Calculations on wurtzite ZnSe with HSE06 yield a formation energy from the elements of -0.87 eV per atom. As measured, ZnSe (F-43m) has a formation enthalpy of -170.3 kJ/mol.
With r2SCAN, we obtain for hexagonal MnPdGe (P-62m) a formation energy from the elements of -0.40 eV per atom.
With r2SCAN, we obtain for Ca2BN (Pnma) a formation energy from the elements of -0.81 eV per atom.
With r2SCAN+rVV10, we obtain for antifluorite Li2O a formation energy from the elements of -2.00 eV per atom. Measurements on it find a formation enthalpy of -2.058 eV/atom (fluorite type, 298 K).
Calculations on tetragonal Cu2PS4 (I-4) with r2SCAN yield a formation energy from the elements of -0.31 eV per atom.
With r2SCAN+U, we obtain for triclinic Cu3MgAs4O14 (P1) a formation energy from the elements of -1.44 eV per atom.
With r2SCAN, we obtain for orthorhombic Fe3Zn10 (Fmm2) a formation energy from the elements of -0.02 eV per atom.
Calculations on Rh5Pt4 (I4/mmm) with r2SCAN yield a formation energy from the elements of -0.02 eV per atom.
Calculations on HgZnS2 (P3m1) with HSE06 yield a formation energy from the elements of -0.57 eV per atom.
Calculations on orthorhombic RuIrO4 (Cmmm) with r2SCAN yield a formation energy from the elements of -1.08 eV per atom.
Calculations on Zr6CO2 (P-31m) with r2SCAN yield a formation energy from the elements of -1.52 eV per atom.
Calculations on tetragonal Hg2Cd2ZnSe5 (I-4m2) with r2SCAN+rVV10 yield a formation energy from the elements of -0.54 eV per atom.
Calculations on A15 Ti3Hg (Pm-3n) with r2SCAN yield a formation energy from the elements of -0.14 eV per atom.
With HSE06, we obtain for chalcopyrite BeGeAs2 a formation energy from the elements of -0.25 eV per atom.
With r2SCAN, we obtain for orthorhombic Tl2Cu2SnTe4 (Fmm2) a formation energy from the elements of -0.23 eV per atom.
Calculations on tetragonal ErNi2Ge2 (I4/mmm) with r2SCAN yield a formation energy from the elements of -0.71 eV per atom.